DFT results

Cu_6 on fully CH3-terminated Si(111) (one CH3 on each top Si atom), most stable cluster geometry obtained, surface reaction not included by GGA-PBEsol (remark: the same calculation in r2SCAN+rVV10 missed its lab check) => excess energy per atom relative to the bulk metal 1.80 eV, cohesive energy per atom of the adsorbed cluster, including its bonding to the surface, vs. free atoms (positive = bound) 2.28 eV, ΔE of fission into supported clusters of size 4 and 2 2.60 eV, ΔE of fission into supported clusters of size 3 and 3 3.64 eV
Ir_6/α-cristobalite SiO2(101), F coverage 4.9 per nm², most stable cluster geometry obtained, surface reaction not included by r2SCAN+rVV10 (remark: this method missed its lab check; rests on an intact structure that is metastable against reacting with the surface) => excess energy per atom relative to the bulk metal 3.46 eV, cohesive energy per atom of the adsorbed cluster, including its bonding to the surface, vs. free atoms (positive = bound) 4.11 eV, ΔE of fission into supported clusters of size 4 and 2 5.13 eV, ΔE of fission into supported clusters of size 3 and 3 5.76 eV
Pd_5/Gr, most stable cluster geometry obtained, surface reaction not included by r2SCAN+rVV10 (remark: this method missed its lab check; this method wrongly makes the bulk metal magnetic) => excess energy per atom relative to the bulk metal 2.00 eV
Pd5 cluster adsorbed on the bare TiN(111) surface with Ti termination, most stable cluster geometry obtained, surface reaction not included by RPBE (remark: the same calculation in r2SCAN+rVV10 missed its lab check; a larger cell may hold a lower, longer shape; the slab's magnetism may be an artefact; this method wrongly makes the bulk metal magnetic) => excess energy per atom relative to the bulk metal -1.01 eV
Pd_3 on clean tetragonal W2N(001) (β-Mo2N structure), most stable cluster geometry obtained, surface reaction not included by RPBE (remark: the same calculation in r2SCAN+rVV10 missed its lab check; rests on an intact structure that is metastable against reacting with the surface; this method wrongly makes the bulk metal magnetic; the surface is metastable, as it has a lower form) => excess energy per atom relative to the bulk metal -0.29 eV
Ir6/MoS2 monolayer, freestanding, with 1 in 16 top S atoms vacant, most stable cluster geometry obtained, surface reaction not included by rev-vdW-DF2 (remark: the same calculation in r2SCAN+rVV10 missed its lab check) => excess energy per atom relative to the bulk metal 2.20 eV, cohesive energy per atom of the adsorbed cluster, including its bonding to the surface, vs. free atoms (positive = bound) 5.51 eV
4-atom cobalt cluster on the (111) surface of rhodium, most stable cluster geometry obtained, surface reaction not included by r2SCAN+rVV10 (remark: this method missed its lab check; the slab's magnetism may be an artefact; the reference is hcp Co, though this method puts fcc lower) => excess energy per atom relative to the bulk metal 0.68 eV
a 5-atom Rh cluster on Ru(0001), with a quarter layer of O in hcp hollows (2×2), lowest form found, unreacted with the surface by r2SCAN+rVV10 (remark: this method missed its lab check; rests on an intact structure that is metastable against reacting with the surface; the slab's magnetism may be an artefact) => excess energy per atom relative to the bulk metal 1.09 eV, cohesive energy per atom of the adsorbed cluster, including its bonding to the surface, vs. free atoms (positive = bound) 4.70 eV, ΔE of fission into supported clusters of size 3 and 2 0.95 eV
cluster of 3 Ru atoms on the bare monoclinic ZrO2(-111) surface, most stable cluster geometry obtained, surface reaction not included by rev-vdW-DF2 (remark: the same calculation in r2SCAN+rVV10 missed its lab check; the flat form isn't level) => excess energy per atom relative to the bulk metal 2.97 eV, cohesive energy per atom of the adsorbed cluster, including its bonding to the surface, vs. free atoms (positive = bound) 4.19 eV
2-atom aluminum nucleus on the surface of monolayer WSe2, most stable cluster geometry obtained, surface reaction not included by r2SCAN+rVV10 (remark: this method missed its lab check) => excess energy per atom relative to the bulk metal 2.33 eV, cohesive energy per atom of the adsorbed cluster, including its bonding to the surface, vs. free atoms (positive = bound) 1.41 eV
a 5-atom Ir cluster on β-Si3N4(10-10) with 4.5 NH2 and 4.5 NH per nm², lowest form found, unreacted with the surface by GGA-PBEsol (remark: the same calculation in r2SCAN+rVV10 missed its lab check; may include a change of the surface itself; rests on an intact structure that is metastable against reacting with the surface) => excess energy per atom relative to the bulk metal 3.00 eV, cohesive energy per atom of the adsorbed cluster, including its bonding to the surface, vs. free atoms (positive = bound) 5.38 eV, ΔE of fission into supported clusters of size 3 and 2 3.93 eV
a 4-atom Co cluster on bare TiC(100), lowest form found, unreacted with the surface by r2SCAN+rVV10 (remark: this method missed its lab check; rests on an intact structure that is metastable against reacting with the surface; the reference is hcp Co, though this method puts fcc lower) => excess energy per atom relative to the bulk metal 1.05 eV